Computed values

Q: What does rev-vdW-DF2//r²SCAN+rVV10 give for the reaction [C4H10O3P]H* + Hf(MeCp)2Me(OMe) → [C4H10O3P]Hf(MeCp)2(OMe)* + CH4 (Hf(MeCp)2Me(OMe) = methoxo(methyl)bis(methylcyclopentadienyl)hafnium) at a full inhibitor layer of butylphosphonic acid (bound by BuPO3H2 + OH* → PC4H10O3* + H2O; 3.3 per nm²) on a-HfO$_{2}$ slab with 6.7 surface OH per nm² (in-plane cell area 1.19 nm²) (remark: not checked against measurements; one patch of a glass that a learned potential made)?
A: The transition-state energy relative to the separated reactants is 0.20 eV and the activation barrier relative to the adsorbed state is 1.01 eV.

Q: What does BEEF-vdW on rev-vdW-DF2 geometries give for an ordered monolayer of the carboxylic acid C19H38O2 (R-COOH → RCOO* + H*, R = octadecyl, H* on a surface anion) on adsorbate-free α-Al$_{2}$O$_{3}$(0001) (2.56 molecules/nm², 1 per cell) (remark: not checked against measurements; a surface atom has sunk, which raises the work function, and another form may be as low)?
A: The ΔE$_{rxn}$ per molecule (vs uncoated surface + gas, negative if favourable) is -3.21 eV.

Task: estimate the transition-state theory on rev-vdW-DF2//r²SCAN+rVV10 result for the reaction O-Si(nPr)(OMe)2* + H2O → O-Si(nPr)(OH)(OMe)* + MeOH (co-reactant's ligand exchange; following O-H* + Si(nPr)(OMe)3 → O-Si(nPr)(OMe)2* + MeOH; the grafted Si is bonded to one O of the surface) on α-cristobalite SiO2(101) with 4.9 single silanols per nm² (1.63 nm² cell) (remark: r2SCAN+rVV10 missed its lab check on barriers; a higher saddle may lie on the way).
Answer: log10(rate/s⁻¹) per free site from the gas at 1 Torr, 100 °C -7.1, log10(rate/s⁻¹) per free site from the gas at 1 Torr, 200 °C -5.5, log10(rate/s⁻¹) per free site from the gas at 1 Torr, 300 °C -4.4, log10(rate/s⁻¹) per free site from the gas at 1 Torr, 400 °C -3.7, log₁₀ of the first-order rate constant for reaction from the adsorbed state, in s⁻¹, at 100 °C -4.3 and log₁₀ of the first-order rate constant for reaction from the adsorbed state, in s⁻¹, at 200 °C -0.9

Q: What does HSE06 give for La$_{5}$Ni$_{2}$Al$_{3}$ in Cmcm, No. 63 (r²SCAN geometry, b < c < a setting)?
A: The ρ₀λ product along a (constant mean free path approximation) is 29.5 ×10⁻¹⁶ Ω m², the b-axis ρ₀λ figure of merit in the constant-mean-free-path approximation is 35.4 ×10⁻¹⁶ Ω m², the ρ₀λ product along c (constant mean free path approximation) is 24.1 ×10⁻¹⁶ Ω m² and the resistivity-mean free path product ρλ in the constant-λ approximation (from the orientationally averaged conductivity) is 29.0 ×10⁻¹⁶ Ω m².

Task: estimate the r2SCAN result for a Zn atom (bonded to 5 O at 1.95 to 2.31 Å) in amorphous gallium-zinc oxide (1:5 Ga:Zn) (non-defective cell, melt-quench realization 2) (remark: such values missed their lab check; a learned potential made the glass; the sign means little, as η is near 1).
Answer: electric quadrupole interaction constant C_Q(⁶⁷Zn) -13.7 MHz and asymmetry η$_{Q}$ of the quadrupole coupling tensor 0.96

Task: estimate the ωB97M-V//ωB97X-D3(BJ) result for the gas-phase fragmentation [TaH$_{5}$]⁺ (rearranged structure) → H⁺ + TaH$_{4}$ (remark: not checked against measurements).
Answer: dissociation energy D_0 7.56 eV

Task: estimate the transition-state theory on optB88-vdW//r²SCAN+rVV10 result for the reaction O-H* + Ru(EtCp)2 → O-Ru(EtCp)* + EtCpH (Ru(EtCp)2 = bis(ethylcyclopentadienyl)ruthenium) at a full inhibitor layer of (dimethylamino)trimethylsilane (bound by SiMe3(NMe2) + H* → SiC3H9* + C2H7N; 2.0 per nm²), less one molecule per cell, on β-phase Si$_{3}$N$_{4}$(0001) covered by 6.0 OH and 6.0 NH per nm² (at a gas pressure of 10 Pa, in a 1.50 nm² simulation cell) (remark: not checked against measurements; from a constrained structure, not a true saddle; the slab has a lower form; with estimated vibrations).
Answer: Arrhenius activation energy of the surface reaction starting from the adsorbed state at 250 °C 1.22 eV, log10 of the surface reaction rate constant relative to the adsorbed state, k in s⁻¹, T = 250 °C 1.4, decadic logarithm of the reverse reaction rate constant, k in s⁻¹, at 250 °C 12.1 and log10 γ (γ = reaction probability per collision) at 250 °C -11.9

Task: estimate the r²SCAN+rVV10//rev-vdW-DF2 result for the reaction Ir(EtCp)(chd)* + O* → Ir(cyclo[C(CHCH3)CHCHCHCH])(chd)* + OH* on Ir(211) (chd: 1,3-cyclohexadiene) (remark: the same calculation in rev-vdW-DF2 missed its lab check).
Answer: E$_{TS}$ − E$_{IS}$, with the reactants adsorbed separately as the initial state 2.07 eV

Q: What does r2SCAN give for Fe substituting for Co in B20 cobalt monosilicide (remark: not checked against measurements)?
A: The relaxation volume ΔV$_{rel}$ is 1.5 Å³, the m$_{loc}$ (solute) is 1.0 μB, the change in total magnetic moment due to the defect is 2.1 μB, the slope of the defect formation energy versus biaxial strain in the (001) plane (tensile positive) is -28 meV/% and the slope of defect formation energy vs. axial tensile strain, uniaxial stress in the [100] direction is -10 meV/%.

Q: What does PBEsol on rescaled r²SCAN geometries (VASP) give for Cd on Ag's site at the intrinsic stacking fault on (111) in Ag in Fm-3m (relative to its site in the bulk) (remark: not checked against measurements)?
A: The site energy at 1.2 Å from the fault center (hexagonal stacking) is -0.021 eV and the segregation energy in a cubic-stacked layer 3.6 Å from the fault centre is -0.008 eV.

Task: estimate the HSE06 at r²SCAN's lattice result for C substituting for N paired with Ge substituting for Al in AlN (aluminium nitride) (charge +1, Cs symmetry, atom: the defect's C, with 1 Ge and 3 Al as neighbours).
Answer: Einstein frequency along the stiffest axis (all other atoms fixed) 765 1/cm

Task: estimate the HSE06 result for a substitutional Ta impurity in Si (elemental silicon) (charge 0, spin 1/2, about D2d symmetry, nucleus: Si with 4 Si at 2.35 to 2.36 Å, 3.9 Å from the atom with the most spin, mean of 8 alike) (remark: the isotropic part lacks core polarization).
Answer: isotropic part of the ²⁹Si hyperfine tensor -31.7 MHz and ²⁹Si anisotropic hyperfine parameter b (with A∥ = a + 2b) -1.20 MHz

Task: estimate the PBEsol (partly with r²SCAN force constants) + T-matrix and Boltzmann transport result for O on C's site in 3C-SiC in F-43m (charge +2, no free-carrier scattering, 1e20 defects/cm³) (remark: the same calculation in r2SCAN missed its lab check on dopants that give free carriers; may not be converged in the phonon mesh).
Answer: phonon thermal conductivity at 300 K with the defect's mass mismatch but unchanged force constants 477 W/(m·K)

Task: estimate the r²SCAN+rVV10//rev-vdW-DF2 result for the reaction Ru(CH2CHCHCH2)(PhEt)* + O* → Ru(CH2CHCHCH2)* + cyclo[C(CH2CH3)(O)CHCHCHCHCH]* on Ru(0001) (PhEt: ethylbenzene) (remark: the same calculation in rev-vdW-DF2 missed its lab check; the path may rise further; only an estimate, as no saddle converged).
Answer: E$_{TS}$ − E$_{IS}$, with the reactants adsorbed separately as the initial state 1.94 eV

Task: estimate the PBEsol + dilute-defect thermodynamics result for a Rh-on-Si antisite defect in Rh$_{2}$Si in Pnma, No. 62 (remark: not checked against measurements).
Answer: apparent activation energy of defect formation at 300 °C in the perfectly stoichiometric compound 1.54 eV, effective formation energy at 300 °C with 0.2 at.% excess Rh 0.00 eV and effective formation energy at 300 °C with 0.2 at.% excess Si 4.16 eV

Q: What does transition-state theory on r²SCAN+rVV10 give for MoCl5 adsorbed on a full inhibitor layer of (dimethylamino)trimethylsilane (bound by SiMe3(NMe2) → SiC5H14N* + ½ H2; 1.8 per nm²) on Pt(111) (clean surface) (at a gas pressure of 10 Pa, in a 1.67 nm² simulation cell) (remark: not checked against measurements; the inhibitors move aside, over an unknown barrier; with estimated vibrations)?
A: The log10 of the equilibrium site occupancy (fraction of sites) by the intact molecule at 400 °C, neglecting reactions is 0.0.

Q: What does r²SCAN+rVV10//rev-vdW-DF2 give for EtCpH adsorbed on Al/Ni-terminated NiAl(110) (EtCpH: 1-ethylcyclopentadiene) (remark: the same calculation in rev-vdW-DF2 missed its lab check)?
A: The E$_{ad}$ (negative = bound) is -0.92 eV and the energy of formation from CH$_{4}$(g) and H$_{2}$(g) is 7.10 eV.

Task: estimate the r2SCAN result for Al substituting for Ga paired with interstitial H in InGaZnO$_{4}$ (indium gallium zinc oxide) in P2/m, No. 10 (Ga and Zn ordered in rows, charge +1, C1 but nearly Cs symmetry, atom: the defect's Al, with 5 O and 1 H as neighbours).
Answer: Einstein frequency along the stiffest axis (all other atoms fixed) 526 1/cm, Einstein wavenumber along the intermediate principal axis (all other atoms fixed) 493 1/cm and Einstein wavenumber along the softest principal axis (all other atoms fixed) 350 1/cm

Task: estimate the ωB97M-V/C-PCM//B3LYP-D4 with no outer waters and a literature proton hydration energy result for the aqueous equilibrium [Cu(C3H4N2)(H2O)4]²⁺ ⇌ [Cu(C3H4N2)(OH)(H2O)3]⁺ + H⁺ (ligand, in any protonation state: imidazole) (remark: the same calculation in ωB97M-V/SMD missed its lab check).
Answer: ionisation constant pKa at 25 °C 3.2

Task: estimate the r²SCAN+rVV10 result for tetragonal-phase ZrO$_{2}$ (P42/nmc) with substitutional nitrogen on 3.12% of the anion sublattice and 1.56% of oxygen sites left empty as compensating vacancies (Zr$_{32}$O$_{61}$N$_{2}$ cell, energetically most favorable orientation of this phase when held to the polar phase's (001) plane at -2% equibiaxial strain).
Answer: volumetric mass density 6.113 g/cm³ and effective polar-mode frequency 230 1/cm

Q: What does optB88-vdW//rev-vdW-DF2 give for the Rh(111) surface step from RhO(acac)* to Rh(acac)* + O* (acac: acetylacetonate) (remark: this method puts whole depositions too far uphill)?
A: The energy change of the surface reaction, each species adsorbed on its own is 0.30 eV.

Q: What does ωB97M-V//ωB97X-D3(BJ) give for the gas-phase electron-impact dissociative ionization e + TaCl$_{4}$(OH) → TaCl$_{4}$⁺ + OH + 2e (remark: not checked against measurements)?
A: The thermochemical threshold E$_{th}$(0 K) is 11.54 eV.

Task: estimate the r²SCAN+rVV10 result for Al-doped m-HfO$_{2}$ (space group P21/c), 6.25 cat.% Al, with 1.56% compensating and 3.12% uncompensated vacancies on the O sites (zero external stress, random alloy modelled by one Hf$_{30}$Al$_{2}$O$_{61}$ SQS).
Answer: lattice parameter β of the monoclinic cell 99.3 deg and cell volume per cation 33.85 Å³

Task: estimate the harmonic transition-state theory on RPBE//rev-vdW-DF2 result for CH$_{3}$CH$_{2}$CH$_{2}$(a) → CH$_{3}$CHCH$_{2}$(a) + H(a) on the W(110) facet.
Answer: base-10 logarithm of the forward reaction rate constant in s⁻¹ at 200 °C 10.8, base-10 logarithm of the forward reaction rate constant in s⁻¹ at 300 °C 11.2, base-10 logarithm of the forward reaction rate constant in s⁻¹ at 400 °C 11.5 and log10(k$_{rev}$/s⁻¹) at 300 °C, per site at unit coverages 5.9

Q: What does ωB97M-V//ωB97X-D3(BJ) give for the gas-phase dissociation ZrCp2Cl2 → ZrCpCl2 + Cp (remark: not checked against measurements)?
A: The bond dissociation energy (BDE) at 0 K is 3.75 eV.

Task: estimate the dielectric-dependent range-separated hybrid r²SCAN result for an adatom of Ti on free-standing monolayer 1T-PtSe2 (remark: a charge is only barely stable).
Answer: q at E$_{F}$ = E$_{VBM}$ + E$_{g}$/2 0.00 e, upper limit of the stable charge-state range 2 e and q$_{min}$ (stable charge states) -1 e

Q: What does harmonic transition-state theory on rev-vdW-DF2 give for the loss of one Cl atom from adsorbed MoO$_{2}$Cl$_{2}$ to the Mo(110) surface, leaving MoO$_{2}$Cl* and Cl*, at a C$_{2}$H$_{5}$ precoverage of 3.6 per nm² (slab cell with a surface area of 1.12 nm²) (remark: this method missed its lab check on clean surfaces' barriers; no saddle, and the path may rise further; may be too fast, as any rise to the separated fragments isn't counted)?
A: The log10 of the reactive uptake coefficient at 300 °C, excluding site blocking by the layer is 0.0.

Q: What does HSE06 on r²SCAN geometries give for an In atom (with a share of the trapped electrons; neighbours O at 2.13, 2.16 and 2.19 Å; nearest metal In at 3.18 Å; 2.95 Å from the defect) at interstitial H (charge -1; as a hydroxyl; nearest metals In at 2.9 Å, In at 2.9 Å, In at 2.9 Å, In at 3.0 Å and In at 3.0 Å) in amorphous In2O3 (remark: such values missed their lab check, which had only other elements; a learned potential made the glass; it may ionize in a larger cell; metals trap two of the electrons, and in HSE06 such forms are almost never as stable as charge +1; includes a lasting rearrangement of the glass)?
A: The quadrupole coupling constant C_Q of ¹¹⁵In is 185 MHz and the asymmetry η$_{Q}$ of the quadrupole coupling tensor is 0.69.

Q: What does r²SCAN+rVV10 give for a surface Cu atom (bonded to 9 Cu, and to Cl of the adsorbate; 0.1 Å above the adsorbate-free surface's top heavy atom) beside intact adsorbed AsCl3 on bare Cu(111) slab (coverage = 1.14/nm2) (remark: at best metastable, as a reacted form is lower)?
A: The d$_{min}$(Cu–Cu) is 2.51 Å, the largest bond length d(Cu–Cu) is 2.58 Å and the surface–adsorbate Cu–Cl bond length is 2.49 Å.

Task: estimate the PBE0-D3(BJ) result for gaseous AlBr3(OH2).
Answer: molecular dipole moment 4.78 D, HOMO level -8.07 eV, calculated ΔE$_{HOMO}$-LUMO 6.67 eV, ZPE correction to the electronic energy 76.5 kJ mol⁻¹, S° at T = 298 K 406 J/(mol K) and harmonic ν̃ of the most intense IR band 548 1/cm

Q: What does r2SCAN give for wurtzite GaN alloyed with Sc at 33.3% of the cation sites ((0001) epitaxial film, +3% biaxial strain, alloy modeled by one Ga$_{32}$Sc$_{16}$N$_{48}$ SQS) (remark: not checked against measurements)?
A: The a lattice parameter is 3.404 Å and the cell length c is 5.035 Å.

Task: estimate the r2SCAN result for a-InGaZnO (In:Ga:Zn = 3:1:2) with one O atom replaced by N (for E$_{F}$ at the conduction band minimum and ½N$_{2}$ and ½O$_{2}$ reservoirs, at the oxygen site formerly bound to indium at 2.03, 2.05 and 2.08 Å) (remark: a learned potential made the glass; not checked against measurements, and a related check on crystals missed; a single hole may be bound too weakly; one site in one model).
Answer: defect formation energy, q = 0 4.70 eV